Calculated properties

Within ωB97X-D3(BJ), gaseous Ga(NEtMe)2 (name: bis(ethylmethylamido)gallium) is found to have an energy of zero-point vibrations of 6.027 eV. an O vacancy in amorphous In-Ga oxide (In:Ga = 1:2) (mean over samples, Fermi level at the conduction band minimum, against ½O2) was studied in DFT-r2SCAN (remark: a learned potential made the glass; not checked against measurements), where its formation energy at the most stable site in charge state +2 equals 2.19 eV and its formation energy at the most stable site in charge state 0 equals 2.84 eV. Within PBEsol ΔSCF on r2SCAN+rVV10 geometries, a C atom (bonded to 3 H and C; C-C 1.51 Å) of gaseous N,N'-dimethyl-2,4-pentanediimine (enamine) (Hnacnac) (isolated molecule) is found to have a binding energy E_b of the carbon 1s level with respect to the vacuum level on a scale anchored to one measured peak of 290.26 eV and a XPS chemical shift of C 1s vs. C bonded to 4 H in CH4(g) of -0.58 eV. Within LAK on r2SCAN geometries, an In atom (bonded to 5 O; 3.96 Å from the defect) at interstitial H (charge -1; as H on metal; nearest metals In at 1.7 Å, In at 2.1 Å, In at 3.1 Å, Ga at 3.2 Å and Ga at 3.4 Å) in amorphous In-Ga-Zn oxide (In:Ga:Zn = 4:1:1) (remark: such values missed their lab check, which had only other elements; a learned potential made the glass; usually not the lowest form at this charge) is found to have a nuclear quadrupole interaction constant C_Q(¹¹⁵In) of -223 MHz. An ordered monolayer of the thiol C6H6S (R-SH → RS* + ½ H2, R = phenyl) on bare Cu(100) surface (5.26 molecules per nm², 2 per cell) was studied in optB88-vdW on rev-vdW-DF2 geometries (remark: not checked against measurements; without the metal adatoms that real thiolates bind), where its reaction energy per molecule relative to the uncoated surface and gas-phase molecules (negative = favorable) equals -1.77 eV. a 3-atom Rh cluster on Ag(111) (lowest form found, unreacted with the surface) was studied in r2SCAN+rVV10 (remark: this method missed its lab check), where its cluster binding energy per atom vs. separated adatoms on the surface (positive = bound) equals 0.99 eV, its energy to remove one atom from the cluster as an isolated adatom equals 1.60 eV, its excess energy per atom relative to the bulk metal equals 2.02 eV and its binding energy per atom relative to free atoms (positive = bound) equals 3.77 eV. Within DFT (LDA), wurtzite-type GaN with yttrium substituted on 16.7% of the cation sites ((0001) film at 0% biaxial strain, one quasi-random Ga40Y8N48 cell, uniform polarization reversal through the layered hexagonal structure) (remark: the same calculation in r2SCAN+rVV10 missed its lab check; real films switch at far lower fields) is found to have a theoretical intrinsic coercivity from the steepest slope of the polarization-reversal path, forward of 36.8 MV/cm and an intrinsic coercive field for backward switching, from the steepest slope of the energy path of 37.1 MV/cm. Within DFT-HSE06, Cu on Si's site in Si2ON2 in Cmc21 is found to have a d_min(Cu–O), q = -2 of 1.85 angstrom, a magnitude of the Cu displacement from its lattice site for defect charge -2 of 0.22 angstrom, a d_min(Cu–N), q = -3 of 1.94 angstrom and a magnitude of the Cu displacement from its lattice site for defect charge -3 of 0.10 angstrom. CNC(CH2)NC adsorbed on the Ru(0001) surface precovered with 9.8 × 10^14 O atoms/cm² (1.02 nm² cell) was studied in optB88-vdW//rev-vdW-DF2 (remark: the same calculation in rev-vdW-DF2 missed its lab check on clean surfaces), where its formation energy E_f with respect to gaseous CH4, NH3 and H2 equals 6.80 eV and its adsorption energy relative to that on the clean surface (positive = destabilized) equals 1.43 eV. gaseous POI2⁻ (singlet, anion of: diiodooxophosphorus) was studied in ωB97X-D3(BJ), where its energy of zero-point vibrations equals 0.144 eV. A Ga atom (bonded to 4 O; 3.05 Å from the defect) at interstitial H (charge -1; as H on metal; nearest metals In at 1.8 Å, In at 2.0 Å, Ga at 3.0 Å, Ga at 3.0 Å and In at 3.1 Å) in amorphous InGaZnO4 was studied in DFT-r2SCAN (remark: such values missed their lab check; a learned potential made the glass; usually not the lowest form at this charge; includes a lasting rearrangement of the glass), where its ⁷¹Ga quadrupole coupling constant (C_Q) equals 20.1 MHz and its EFG asymmetry parameter η equals 0.70. Within DFT-HSE06, Ta_i in sapphire (Al2O3) is found to have a d_min(Ta–O), q = +3 of 1.89 angstrom, a d_min(Ta–O), q = +1 of 2.14 angstrom, a d_min(Ta–O), q = 0 of 2.16 angstrom, a d_min(Ta–O), q = -2 of 2.17 angstrom and a d_min(Ta–O), q = -3 of 2.19 angstrom. Within harmonic transition-state theory on r2SCAN+rVV10//rev-vdW-DF2, the reaction SiH3SiH* → SiH3* + SiH* on Si-terminated hexagonal MoSi2(10-11) (remark: the same calculation in rev-vdW-DF2 missed its lab check on barriers; an earlier saddle may be higher) is found to have a log10 of the reverse rate constant in s⁻¹ at 300 °C, per site at unit coverages of 3.1. the reaction TiBr4* + SiH3* → TiBr3* + SiH3Br* on Si-terminated C49-TiSi2(021) (axes a < c < b) was studied in harmonic transition-state theory on optB88-vdW//rev-vdW-DF2 (remark: the same calculation in rev-vdW-DF2 missed its lab check on barriers; the barrier may be too low, as DFT didn't follow the whole path; a lower minimum lies just before the saddle; DFT didn't follow the whole path), where its log10 k_fwd (s⁻¹ per site, unit coverages) at 200 °C equals 3.4, its log10 k_fwd (s⁻¹ per site, unit coverages) at 300 °C equals 4.9 and its log10 k_fwd (s⁻¹ per site, unit coverages) at 400 °C equals 6.0. Within r2SCAN+rVV10, an isolated Rh adatom at an Ru-alloyed B-type step edge on Rh(111) (Ru in alternate edge sites) (remark: the slab's magnetism may be an artefact; the added element's arrangement is assumed) is found to have an energy at the lower step edge relative to the terrace of -1.067 eV. Within r2SCAN+rVV10, one Ir atom adsorbed on 2% biaxially tensile-strained free-standing pristine monolayer 1H-WSe2 (at the transition state for passing through) is found to have an energy required to deform the sheet of 5.55 eV.